We ran r2SCAN meta-GGA on BaCr2As2(001) surface in I4/mmm (outermost layer half a layer of Ba, subsurface As) and found that its sphere-integrated magnetic moment of the topmost chromium atoms is 3.18 Bohr magnetons.

We ran r2SCAN meta-GGA on SrMg4Ga2(010) surface in Cmmm (outermost layer half a layer of Sr, subsurface Ga) and found that its outward displacement of the outermost Sr atoms relative to the slab centre is -0.41 Å.

We ran r2SCAN meta-GGA on the (210) surface of LiCaSb in Pnma (ending in Sb over Ca) and found that its surface energy σ is 0.67 J m-2.

When BaAu3In3 in Pmmn is calculated with r2SCAN meta-GGA, the bandgap calculated with spin–orbit coupling (SOC) is 0.00 eV.

When GePO3F in P21/c is calculated with HSE06 hybrid DFT, the calculated single-layer band gap is 5.77 eV.

We ran HSE06 hybrid DFT on a random alloy of In0.5Ga0.5Se in R3m and found that its calculated E_gap is 1.43 eV.

When the As–Sb antisite pair in In4Sb3As in P-43m (charge: 0) is calculated with r²SCAN+rVV10, the antisite pair formation energy (nearby sites) is -0.12 eV.

When Ni at the Cu position in Cu2InAlSe4 in I-4 (2a position with (x, y, z) = (0, 0, 0)) is calculated with r²SCAN with HSE06 band edges, the number of unpaired spins in charge state +1 is 2 and the number of unpaired spins in charge state 0 is 1.

When BaMn4O8 in I4/m is calculated with r²SCAN+U, the volume per atom is 11.1 Å^3/atom.

When Al at the Zn position in SrCaZnP2 in Cmc21 (at the chemical potential limit most favorable to the defect) is calculated with r²SCAN with HSE06 band edges, the E_form (E_F at midgap) is 0.33 eV.

When Bi on In's site in BiInTe2 in R3m (in the growth that favours it most) is calculated with r²SCAN+rVV10 with HSE06 band edges (remark: further charges may be stable; The perfect crystal gains by a distortion that a defect or a carrier set off in another calculation, so it is probably unstable at 0 K, and these numbers are for the undistorted form), the E_form (E_F at midgap) is -0.04 eV.

We ran r2SCAN meta-GGA on Ti3Zn2O(100) surface in P4132 (outermost layer Ti, subsurface Zn) and found that its surface energy σ is 2.04 J m-2.

When the (11-1) surface of Ca2NbMoO6 in C2/m (ending in CaO over CaO, from the bulk band edges) is calculated with r²SCAN+U, the ionization potential is 3.10 eV.

We ran r2SCAN meta-GGA on W2FeB2(110) surface in P4/mbm (outermost layer half a layer of B, subsurface W and, on the other side, outermost layer half a layer of B, subsurface W2B2) and found that its average surface energy is 3.50 J m-2 and its average tensile surface stress (τ_11 + τ_22)/2 is 3.4 N/m.

We ran r2SCAN meta-GGA on the (112) surface of La3CrN5 in I4/mcm (ending in half a plane of La over N) and found that its surface energy σ is 1.23 J m-2.

When hole self-trapping in Hg2CdZnS4 in I-42m is calculated with r2SCAN meta-GGA (remark: no self-trapped carrier was found), the E_trap is 0.00 eV.

When Cr at the Ga position in Ga3Al2P3S3 in Pmm2 (Wyckoff position 2h (0.5, 0.17, 0.49), at the chemical potential limit most favourable to the defect) is calculated with r²SCAN with HSE06 band edges, the formation energy (charge +1, Fermi level at VBM) is 0.86 eV, the formation energy (charge 0, Fermi level at VBM) is 1.29 eV, the formation energy (charge -1, Fermi level at VBM) is 2.77 eV and the formation energy (charge -2, Fermi level at VBM) is 5.07 eV.

We ran r²SCAN+U on a (110) slab of Ni2V2O7 (nickel(II) pyrovanadate) in C2/m (outermost layer O, subsurface O and Ni, from the bulk band edges) and found that its ionization potential is 7.66 eV.

When TaNb11(100) surface in Immm (outermost layer TaNb11, subsurface TaNb11) is calculated with r2SCAN meta-GGA, the surface energy σ is 2.26 J m-2.

When BaLa2ZnO5(102) surface in I4/mcm (outermost layer La, subsurface O) is calculated with r2SCAN meta-GGA, the surface energy σ is 0.98 J m-2.

We ran HSE06 hybrid DFT on Li at the Ga position next to Be at the Ga position in wurtzite gallium mononitride in P63mc (remark: the host may rearrange around Be_Ga–Li_Ga(0)) and found that its total magnetization for charge state q = 0 is 1 Bohr magnetons.

When α-Ga4GeO8(001) surface (outermost layer O, subsurface Ga, from the bulk band edges) is calculated with r2SCAN meta-GGA, the electron affinity is 5.24 eV.

We ran HSE06 hybrid DFT on H in an interstitial position next to Fe at the Ga position in β-gallium sesquioxide in C2/m and found that its ε(1+/2+) − E_v is 0.31 eV, its E_c − ε(1+/2+) is 3.87 eV, its ε(0/1+) − E_v is 3.12 eV and its E_c − ε(0/1+) is 1.07 eV.

When a Zn-on-Se antisite defect in MgZnSe2 in Pmn21 (2a position with (x, y, z) = (0, 0.38, 0.26)) is calculated with HSE06 hybrid DFT (remark: further charges may be stable), the ε(0/2+) − E_v is 1.66 eV and the E_c − ε(0/2+) is 1.32 eV.